Calculated properties

When the reaction SiH3Cl(g) → SiH2Cl* + H* (dissociative adsorption) at the two atoms of one dimer (bare Ge and bare Ge) on otherwise hydrogen-covered germanium (001)-(2×1) surface (periodic surface cell, 2.56 nm²) is calculated with RPBE//r2SCAN+rVV10 (remark: not checked against measurements), the adsorption energy before reaction (negative if bound) is 0.08 eV and the E(product) − E(separated reactants) is -0.95 eV.
We ran rev-vdW-DF2//r2SCAN+rVV10 on the reaction C2H4(g) → C2H4* (addition to dangling bonds; one C atom bonds to each site) at two neighbouring atoms of a step's edge (bare C and bare C) on otherwise H-covered 4H-SiC(0001) with bilayer steps (2.62 nm² cell) (remark: not checked against measurements) and found that its adsorption energy before reaction (negative if bound) is -0.23 eV and its E(product) − E(separated reactants) is -3.24 eV.
When the reaction SiH3CH3(g) → SiH3* + CH3* (dissociative adsorption) at two top atoms that surface each other across a trough (bare Si and bare Si) on Si(110) with H termination away from the reaction site (periodic surface cell, 1.25 nm²) is calculated with RPBE//r2SCAN+rVV10 (remark: not checked against measurements), the adsorption energy before reaction (negative if bound) is 0.12 eV and the E(product) − E(separated reactants) is -1.51 eV.
When the etch step (*O)2SiF2 + HF(g) → (*O)SiF3 + *OH (HF breaking the Si-O back bond) on a-SiO$_2$ surface, OH coverage 4.1 nm⁻² (Si site with initial d(Si–F) = 1.58, 1.58 Å and d(Si–O) = 1.59, 1.61 Å, 1.45 nm² supercell) is calculated with r2SCAN+rVV10 (remark: not checked against measurements; one patch of a glass that a learned potential made; one site of one small amorphous model; the surface is metastable, as it has a lower form), the adsorption energy before reaction (negative if bound) is -0.39 eV, the energy of the product relative to the separated reactants is -0.34 eV and the best-site reaction energy, ΔE$_r$, with the separated reactants as the zero of energy is -0.55 eV.
We ran r2SCAN+rVV10 on the etch step (*Si)GeF3 + F2(g) → *SiF + GeF4(g) (F2 breaking the last Ge-Si back bond; once the site has reacted with 2 F2) on Si$_{0.5}$Ge$_{0.5}$(100)-(2×1) with its dimer atoms each bearing one F (Ge site with initial d(Ge–F) = 1.70, 1.74, 1.75 Å and d(Ge–Si) = 2.38 Å, 1.22 nm² supercell) (remark: not checked against measurements; one random arrangement of the alloy) and found that its adsorption energy before reaction (negative if bound) is -0.13 eV and its ΔE$_{rxn}$ (separated reactants → separated products) is -6.26 eV.
We ran r2SCAN+rVV10 on the reaction GeH4(g) → GeH3* + H* (dissociative adsorption) at the two atoms of one dimer (bare Si and bare Si) on clean Si(001)-2x1, one subsurface Sb just under the site (periodic surface cell, 2.36 nm²) (remark: not checked against measurements) and found that its adsorption energy before reaction (negative if bound) is -0.47 eV and its E(product) − E(separated reactants) is -2.24 eV.
We ran RPBE//r2SCAN+rVV10 on the etch step CH3Cl(g) → CH3 (on 1 O) + Cl (on 2 Zn) (CH3Cl breaking its C-Cl bond) on bare wurtzite ZnO(10-10) (1.34 nm² cell) (remark: not checked against measurements) and found that its reactant adsorption energy (negative if bound) is -0.12 eV and its energy change on forming the product from the separated reactants is -0.76 eV.
We ran ωB97M-V//r2SCAN+rVV10 on the reaction O-H* + SiH(NMe2)3 → O-SiH(NMe2)2* + HNMe2 (first ligand exchange) on OH-terminated α-Al$_2$O$_3$(0001) with a bridging-OH coverage of 15.3 per nm² (periodic surface cell, 1.37 nm²) (remark: not checked against measurements; a more strongly bound state lies off this path) and found that its adsorption energy before reaction (negative if bound) is -0.78 eV.
We ran r2SCAN+rVV10 on the reaction Hf(NMe2)4 → Hf(NMe2)3* + NMe2* (dissociative adsorption) on bare InAs(110) (1.57 nm² cell) (remark: not checked against measurements) and found that its adsorption energy before reaction (negative if bound) is -1.93 eV and its E(product, best site found) − E(separated reactants) is -1.00 eV.
When the etch step SF6(g) → 3 F (each on 1 Pt) + SF3 (near the surface, with no covalent bond to it), where the SF3 is held as a cation (SF6 breaking its S-F bond) on clean Pt(111) (1.07 nm^2 surface supercell) is calculated with rev-vdW-DF2//r2SCAN+rVV10 (remark: not checked against measurements; its electronic state is in doubt), the adsorption energy before reaction (negative if bound) is -0.19 eV and the energy of the product relative to the separated reactants is -0.42 eV.
When the ligand transfer F* + Sn(acac)2 → acac* + SnF(acac), which hands acac to a top Al atom (originally bonded to 5 F) on α-AlF$_3$ (11$\bar{2}$0) (1.39 nm^2 surface supercell) is calculated with ωB97M-V//r2SCAN+rVV10 (remark: not checked against measurements), the adsorption energy before reaction (negative if bound) is -2.52 eV, the ΔE$_{rxn}$ (separated reactants → separated products) is -1.72 eV, the ΔE$_{rxn}$ (separated reactants → adsorbed products, before desorption) is -2.03 eV and the E$_{des}$ of the gaseous product is 0.30 eV.
We ran rev-vdW-DF2//r2SCAN+rVV10 on the etch step (*N)3Si(NH2) + HF(g) → (*N)2SiF(NH2) + *NH (HF breaking the Si-N back bond, with a neighbouring group of the surface as the proton's relay) on β-Si$_3$N$_4$(10$\bar{1}$0) with surface group densities of 4.5 nm⁻² for NH$_2$ and 4.5 nm⁻² for NH (supercell cross-section 1.32 nm²) (remark: not checked against measurements) and found that its reactant adsorption energy (negative if bound) is -0.86 eV, its energy change on forming the product from the separated reactants is -0.37 eV and its E(product) − E(separated reactants) at the best site found is -0.76 eV.
When the etch step *Hf + *OH + HF(g) → *Hf-F + H2O(g) (HF turning OH into H2O) on OH-covered m-HfO$_2$(001) with 7.6 nm⁻² bridge-bonded OH (1.06 nm^2 surface supercell) is calculated with ωB97M-V//r2SCAN+rVV10 (remark: not checked against measurements), the adsorption energy before reaction (negative if bound) is -0.70 eV, the ΔE$_{rxn}$ (separated reactants → separated products) is -0.19 eV, the ΔE$_{rxn}$ (separated reactants → separated products, most favourable site found) is -0.44 eV and the ΔE$_{rxn}$ (separated reactants → adsorbed products, before desorption) is -0.75 eV.
We ran HSE06-D3(BJ)//r2SCAN+rVV10 on the ligand transfer F* + Si(CH3)4 → CH3* + SiF(CH3)3, which hands CH3 to a top Mg atom (originally bonded to 5 F) on MgF$_2$(110) (1.58 nm^2 surface supercell) (remark: not checked against measurements) and found that its adsorption energy before reaction (negative if bound) is -0.98 eV and its ΔE$_{rxn}$ (separated reactants → adsorbed products, before desorption) is 0.86 eV.
When the ligand transfer F* + Al(CH3)3 → CH3* + AlF(CH3)2, which hands CH3 to the added Hf atom (originally bonded to 6 F) on HfF$_4$(100) plus one HfF$_4$ unit (1.52 nm^2 surface supercell) is calculated with ωB97M-V//r2SCAN+rVV10 (remark: not checked against measurements), the adsorption energy before reaction (negative if bound) is -1.40 eV, the ΔE$_{rxn}$ (separated reactants → separated products) is 0.18 eV, the ΔE$_{rxn}$ (separated reactants → adsorbed products, before desorption) is -1.74 eV and the E$_{des}$ of the gaseous product is 1.92 eV.